compound, symmetry, case, method, remark, result
isolated neutral I–Xe atom pair, -, "state: lowest found, energy reference: free atoms", scalar-relativistic MP2, not checked against measurements, pair potential V(r) at r = 0.8 Å 820.2 eV; pair potential V(r) at r = 0.9 Å 529.9 eV; pair potential V(r) at r = 1 Å 347.3 eV; pair potential V(r) at r = 1.1 Å 234.9 eV; pair potential V(r) at r = 1.2 Å 163.3 eV; pair potential V(r) at r = 1.3 Å 115.5 eV
silicon, -, "(O_{i} + O_{i}) complex, charge 0, Cs symmetry, atom: the other of the defect's two O, with 2 Si as neighbours", r2SCAN, -, "largest principal self-force constant with all other atoms frozen 49.2 eV/Å²; on-site IFC (intermediate axis, other atoms fixed) 12.4 eV/Å²; lowest eigenvalue of the single-atom Hessian (all other atoms frozen) 1.98 eV/Å²"
"t-ZrO2 (110) slab in vacuum (P42/nmc, 6 cation layers)", -, "indices for (a, b, c) = (3.6, 3.6, 5.2) Å, 3 H2O(ads) per 26 Å² on each side", r2SCAN+rVV10, not checked against measurements, tensile (+) or compressive (−) surface stress along the cell's 5.08 Å axis -0.67 N/m; surface stress component perpendicular to the 5.08 Å axis (positive in tension) 0.25 N/m; magnitude of the surface shear stress along the 5.08 Å cell edge 0.01 N/m
β-silicon nitride, P6_3/m, "(P_{Si} + V_{N}) complex, charge 0, on the N site with 3 Si at 1.73 to 1.74 Å, atom: P with 3 N at 1.71 to 1.72 Å, part of the defect", r2SCAN ΔSCF, "such values missed their lab check, which had only other elements", P 2p core-level shift with respect to P_Si in the +1 charge state -2.91 eV; initial-state contribution to the P 2p core-level shift relative to substitutional P on the Si site in charge state +1 -2.72 eV; final-state contribution to the P 2p core-level shift relative to P on the Si site in charge state +1 -0.19 eV
melt-quenched amorphous InGaZnO4 (quench rate 3 K/ps), -, "O atom (neighbours Ga at 1.89 Å (which has 5 O), Ga at 2.04 Å (5 O), Zn at 2.10 Å (4 O), In at 2.23 Å (6 O)), no defects, quench #3, broadening = 1 eV, energy calibrated to expt. ZnO peak", r2SCAN with a full core hole, not checked against measurements; a learned potential made the glass, X-ray absorption cross-section σ at O K-edge peak 1 of 2 1.29 Mb; maximum cross-section σ_max of O K-edge absorption peak 2 of 2 0.79 Mb
InMe3 adsorbed on a free monolayer of WSe2, -, "molecular adsorption, coverage 0.66 nm⁻²", rev-vdW-DF2//r2SCAN+rVV10, not checked against measurements, "adsorption energy, negative when adsorption is favourable -0.50 eV"
H-saturated 4H-SiC(000-1) with single-bilayer steps, -, "reaction CH3(g) + H* → CH4(g) (abstraction by a radical) at a surface Si atom at a step's edge, A = 2.62 nm² per surface cell", HSE06-D3(BJ)//r2SCAN+rVV10, not checked against measurements, "ΔE_ads before reaction (negative if bound) -0.16 eV; E_rxn (separated products vs. separated reactants) -0.82 eV; energy of reaction from isolated reactants to adsorbed products, before any product desorbs -1.01 eV; desorption energy of the gaseous product 0.19 eV"
N DB with two Ga back bonds and one Al back bond near the Si3N4/Al0.25Ga0.75N interfaces on the polar faces, -, "1.0 Å into the Al0.25Ga0.75N from interface 2, the N face, (000-1), of Al0.25Ga0.75N against Si3N4, total charge 0, reaction: N-H + H′2 → N-H′ + HH′", RPBE, one path at one site in one model; an end point may not be fully relaxed; not checked against measurements, reactant-state energy measured from the neutral passivated site and a gas-phase H2 molecule at infinite separation 1.22 eV
"dehydrated amorphous SiO2 with strained, exposed Si sites and 1.4 free OH/nm²", -, "Ta atom (in Cl5Ta; bonded to 5 Cl, and to O of the surface) of reacted TaCl5 (inserted into a surface Si-O bond), coverage = 0.69/nm2", PBEsol ΔSCF on r2SCAN+rVV10 geometries, "its lab check passed, but had no case like this; one small patch, and a learned potential made the glass; the surface is metastable, as it has a lower form; its calibration, in a metal, may not carry over; other products may be lower; less sure for a transition metal in a compound", "Ta 4f7/2 binding energy (referenced to the vacuum level of the adsorbate-free surface, calibrated to one measured line) 32.11 eV"
HfO2 with an interfacial layer of SiO2 on Si0.75Ge0.25(001) strained to match silicon, -, "interstitial H (charge -1; 2.2 Å into the amorphous SiO2 from the Si0.75Ge0.25/SiO2 interface at the channel's upper face; nearest its centre are H at 0.0 Å, Si at 1.5 Å and O at 2.5 Å) in a stack", PBEsol on HSE06 geometries, atoms' shifts narrowly missed their lab check; one small model of the interface; the alloy is an ordered stand-in; includes a wider rearrangement of the stack; atoms move off their sites, defect-induced initial-state ΔEB(O 1s) for one atom at a distance of 3.2 Å from the defect center -0.06 eV; defect-induced initial-state ΔEB(Si 2p) for one atom at a distance of 3.4 Å from the defect center -0.16 eV; defect-induced initial-state ΔEB(O 1s) for one atom at a distance of 3.5 Å from the defect center 0.02 eV; defect-induced initial-state ΔEB(Si 2p) for one atom at a distance of 3.5 Å from the defect center -0.01 eV; defect-induced initial-state Si 2p binding-energy shift for one atom 3.9 Å from the defect center (lower-valued of 2 site types at that distance) -0.01 eV; initial-state Si 2p BE shift due to the defect for the atom with the higher of 2 distinct values 3.9 Å from its center 0.07 eV
wurtzite AlN with Lu on 8.33% of the cation sites, -, "(0001) film at -2% biaxial strain, one quasi-random Al44Lu4N48 cell, uniform polarization reversal through the layered hexagonal structure", r2SCAN, the same calculation in r2SCAN+rVV10 missed its lab check; real films switch at far lower fields, "intrinsic Ec from the steepest slope of the path (forward) 44.7 MV/cm; theoretical intrinsic coercivity from the steepest slope of the polarization-reversal path, backward 44.7 MV/cm"
CaGa2Al2, I4/mmm, r2SCAN structure, PBEsol + Boltzmann transport with a constant mean free path, not checked against measurements, "three-axis-averaged transverse orbital Δρ/ρ(0) at Bℓ = 100 T nm (ℓ the mean free path) 4.3 %; three-axis-averaged transverse orbital Δρ/ρ(0) at Bℓ = 1000 T nm (ℓ the mean free path) 74 %; longitudinal orbital magnetoresistance Δρ/ρ at Bℓ = 100 T nm, averaged over three axes 2.3 %; longitudinal orbital magnetoresistance Δρ/ρ at Bℓ = 1000 T nm, averaged over three axes 26 %"
adsorbate-free Ru(0001), -, "band of the Mo-O stretch of O bonded to Mo and Ru (one mode per cell) at the reacting site after the step MoOCl4 → MoOCl3* + Cl*, in-plane cell area of 1.0 nm²", PBEsol, such values missed their lab check in r2SCAN+rVV10; the product may have lower forms, harmonic wavenumber 749 cm⁻¹
amorphous In-Ga-Zn oxide (In:Ga:Zn = 4:2:3), -, "Zn atom (bonded to 4 O at 1.96 to 1.99 Å), defect-free, quenched sample 2", r2SCAN with semicore states, "such values missed their lab check; a learned potential made the glass; the sign means little, as η is near 1", ⁶⁷Zn quadrupolar coupling constant C_Q 7.3 MHz
gaseous InF(OH)⁺, -, "singlet, cation of: fluoro(hydroxo)indium", ωB97X-D3(BJ), -, harmonic wavenumber of normal mode 1 of 6 in order of increasing frequency 147 cm⁻¹; harmonic wavenumber of normal mode 2 of 6 in order of increasing frequency 164 cm⁻¹; harmonic wavenumber of normal mode 3 of 6 in order of increasing frequency 659 cm⁻¹; harmonic wavenumber of normal mode 4 of 6 in order of increasing frequency 774 cm⁻¹; harmonic wavenumber of normal mode 5 of 6 in order of increasing frequency 910 cm⁻¹; harmonic wavenumber of normal mode 6 of 6 in order of increasing frequency 3798 cm⁻¹
a free-standing (101) film of 4 cation layers cut from tetragonal (P42/nmc) HfO2, -, "indexed on a 3.6 × 3.6 × 5.2 Å cell, bare", HSE06 on r2SCAN+rVV10 geometries, this method missed its lab check; the k-mesh can miss a band edge, ionisation energy from the bulk band edge (mean of both faces) 8.36 eV
otherwise H-passivated Si(110) surface, -, "reaction Cl* + H* → HCl(g) (recombinative desorption) at two bonded surface atoms (Si-Cl and Ge-H), A = 1.25 nm² per surface cell", HSE06-D3(BJ)//r2SCAN+rVV10, r2SCAN+rVV10 missed its lab check on barriers, "activation energy barrier (Ea) 2.42 eV; Ea,rev (from adsorbed products) 0.08 eV; overall activation energy, largest rise from any state to a later one, with desorption included 2.66 eV"
isolated neutral Nb–Ag atom pair, -, lowest-energy spin-unrestricted solution found, scalar-relativistic r2SCAN, -, ⟨S²⟩ at 0.3 Å 0.00; ⟨S²⟩ at 0.35 Å 6.01; ⟨S²⟩ at 0.4 Å 0.00; ⟨S²⟩ at 0.45 Å 2.23; ⟨S²⟩ at 0.5 Å 12; ⟨S²⟩ at 0.6 Å 6.02
the gas-phase reaction TiF4(PMe3) → TiF4 + PMe3, -, -, a collision-limit estimate on CCSD(T)//PBE0-D3(BJ), not checked against measurements, "log10(k∞,max/s⁻¹) at 200 °C 10.3; log10(k∞,max/s⁻¹) at 300 °C 11.6; log10(k∞,max/s⁻¹) at 400 °C 12.5"
ferroelectric LiTaO3, R3c, "Ti on Li's site, with the pure elements as reservoirs", HSE06, a hybrid suits this metal reservoir poorly; not checked against measurements, "formation energy with the Fermi level at midgap -3.84 eV; defect charge state q (EF at midgap) 3 e; E_f(q = +3, EF = E_VBM) -12.07 eV; E_f(q = +2, EF = E_VBM) -8.36 eV; E_f(q = +1, EF = E_VBM) -3.62 eV; E_f(q = 0, EF = E_VBM) 1.50 eV"
adsorbate-free CoSi2(111) cut to expose an intact Si-Co-Si sandwich layer, -, "Cl atom (in Cl3Zr; bonded to Zr, and to Si of the surface; one of 2 alike) of reacted ZrCl4 (split into Cl3Zr (on Co and Si) and Cl (on Co and Si)), coverage = 0.91/nm2", r2SCAN on r2SCAN+rVV10 geometries, other products may be lower, "Bader atomic charge q(Cl) in the electronic ground state -0.68 e; final-state Bader charge of Cl, including the core-hole charge -0.07 e; extra electrons in the adsorbate's Bader volumes with the core hole relative to the ground state (overestimate of charge transfer) 0.58"
gas-phase ion-pair formation e⁻ + SiCl(NMe2) → Si(NMe2)⁺ + Cl⁻ + e⁻, -, -, ωB97M-V//ωB97X-D3(BJ), not checked against measurements, 0 K thermochemical threshold energy 7.26 eV
pristine Cu(111) after an uptake of 1.5 Cl atoms nm⁻², -, "recoil ejection of Cl from the surface, one trajectory with 3.672 eV imparted along the outward normal to the topmost atom, Cl, held to the surface by 3 Cl-Cu bonds, 0.66 nm² surface cell at 0 K", r2SCAN molecular dynamics, -, perpendicular kinetic energy E⊥ of Cl at 13.45 fs 3.00 eV; perpendicular kinetic energy E⊥ of Cl at 25.25 fs 2.22 eV; perpendicular kinetic energy E⊥ of Cl at 42.32 fs 1.41 eV; perpendicular kinetic energy E⊥ of Cl at 64.02 fs 0.86 eV; perpendicular kinetic energy E⊥ of Cl at 85.92 fs 0.58 eV
the gas-phase ligand exchange TaCl5 + SiH2I2 → TaCl4I + SiH2ClI, -, -, transition-state theory with Eckart tunneling on ωB97M-V//ωB97X-D3(BJ), not checked against measurements, log10 k_HPL at 100 °C (k in cm³/molecule/s) -25.1; log10 k_HPL at 200 °C (k in cm³/molecule/s) -23.1; log10 k_HPL at 300 °C (k in cm³/molecule/s) -21.7; log10 k_HPL at 400 °C (k in cm³/molecule/s) -20.7
t-phase Hf0.5Zr0.5O2 (space group P42/nmc), -, "in-plane lattice fixed to the polar phase's (001) plane at -2% biaxial strain, most stable orientation of this phase, one Hf16Zr16O64 special quasirandom structure", r2SCAN+rVV10, -, ECN(Hf) 6.5; average bond length of Hf 2.133 angstrom; ECN(Zr) 6.6; average bond length of Zr 2.147 angstrom; ECN(O) 3.3; average bond length of O 2.140 angstrom
CH2C(CH2)NC* dissociation into CH2CCH2* and CN* on the Ni/Si-terminated NiSi(111) surface, -, -, harmonic transition-state theory on optB88-vdW//rev-vdW-DF2, the same calculation in rev-vdW-DF2 missed its lab check on barriers, "log10 kf(200 °C) in s⁻¹ 5.5; log10 kf(300 °C) in s⁻¹ 7.0; log10 kf(400 °C) in s⁻¹ 8.0; log10 of the reverse rate constant in s⁻¹ at 300 °C, per site at unit coverages 1.6"
gas-phase ion-pair formation e⁻ + PhNHMe → C6H6N⁺ (SMILES [NH]c1ccccc1) + CH3⁻ + e⁻, -, parent molecule: N-methylaniline, B2GP-PLYP-D3(BJ)//ωB97X-D3(BJ), not checked against measurements, 0 K thermochemical threshold energy 11.02 eV
amorphous In-Ga-Zn-O (In:Ga:Zn = 2:1:1), -, "In atom (bonded to 6 O; 3.67 Å from the defect) at an O vacancy holding one H (charge -1; as H on metal; the missing O was bonded to 2 In and 2 Zn; nearest metals Zn at 1.5 Å, In at 2.1 Å, In at 2.2 Å, Zn at 2.4 Å and In at 3.4 Å)", HSE06 on r2SCAN geometries, "such values missed their lab check, which had only other elements; a learned potential made the glass; it may ionize in a larger cell; metals trap two of the electrons, and in HSE06 such forms are almost never as stable as charge +1; the sign means little, as η is near 1", C_Q(¹¹⁵In) 188 MHz
P21/c-phase Hf0.5Zr0.5O2 doped with tin (6.25% of cations) and containing uncompensated oxygen vacancies (1.56% of oxygen sites), -, "stress-free, Hf15Zr15Sn2O63 SQS supercell, one configuration", r2SCAN+rVV10, not checked against measurements, energy relative to the polar orthorhombic Pca2_1 phase -25.0 meV per formula unit
aqueous-phase Si–O bond scission by H3PO4 in the Si model cluster SiH2(SiH3)-OH, -, "microsolvated by 3 extra waters, 1 mol/L etchant, associative route", LC-ωPBE-D3(BJ)/SMD//B3LYP-D4, this method missed its lab check; the change with temperature is unreliable, decadic logarithm of the Eyring–Polanyi rate per bond in s⁻¹ at 80 °C with etchant at 1 mol dm⁻³ 4.1; decadic logarithm of the Eyring–Polanyi rate per bond in s⁻¹ at 160 °C with etchant at 1 mol dm⁻³ 4.1
CaZrO3 with the perovskite structure, -, "(001) layer biaxially strained by -1%, P21/m space group", LDA, not checked against measurements, "strain energy referenced to the fully relaxed, stress-free cell 12.6 meV per formula unit; avg. in-plane stress (tensile +, compressive −) -3.3 GPa"
Pt5GaP, P4/mmm, r2SCAN structure, PBEsol + Boltzmann transport with a constant mean free path, the same calculation in r2SCAN missed its lab check; the lattice has imaginary phonons at 295 K in one or more functionals; a component's sign depends on the scattering that is assumed, "weak-field ordinary Hall coefficient at 295 K with the magnetic field along the a axis -3.99 ×10⁻¹⁰ m³/C; low-field ordinary Hall coefficient RH at 295 K for B ∥ c 20.7 ×10⁻¹⁰ m³/C; orientation-averaged normal Hall coefficient at 295 K (low field, negative for n-type conduction) 4.24 ×10⁻¹⁰ m³/C"